## MgCdTa2Cu8 (P-4m2)
PET-OMAD-S (machine-learned potential) results
mixing enthalpy with respect to F-43m MgTaCu4 and F-43m CdTaCu4: -2.385 meV/atom